Crystal & Symmetry & Functional & Wavenumber of the highest-lying longitudinal polar phonon [1/cm] & experimental value \\
\hline
zirconium trisulfide & P2₁/m & r2SCAN and r2SCAN+rVV10 & 537 & - \\
zinc-blende ZnSe & - & r2SCAN meta-GGA & 248 & zone-centre LO phonon = 253 cm⁻¹ (Raman scattering) \\
Ca2Nb3O8 & C2/m & PBEsol+U & 763 & - \\
Sr3Fe2O4Cl2 & I4/mmm & r2SCAN+U and HSE06 & 601 & - \\
Mg2ZnF6 & Pnnm & r2SCAN meta-GGA & 582 & - \\
MnVF₅·2H₂O & Imma & r2SCAN+U and HSE06 & 3680 & - \\
BiCoF₆ & P-1 & r2SCAN+U and HSE06 & 598 & - \\
Cu₃P₁₁ & Cm & r2SCAN meta-GGA & 498 & - \\
Ba₂Ti₁₁O₂₄ & P1 & r2SCAN meta-GGA & 877 & - \\
Sc₂Ti₂O₇ & C2/m & r2SCAN meta-GGA & 998 & - \\
half-Heusler TiPdSn & - & r2SCAN meta-GGA & 243 & - \\
GeSiON₂ & P2₁ & r2SCAN meta-GGA & 1120 & - \\
Ca4AsPO & I4mm & r2SCAN meta-GGA & 487 & - \\
K₅Te₃ & I4/m & r2SCAN and r2SCAN+rVV10 & 159 & - \\
Ag₄ZrS₄ & I-42m & r2SCAN meta-GGA & 394 & - \\
KGdS₂ & R-3m & r2SCAN+rVV10 and HSE06 & 302 & - \\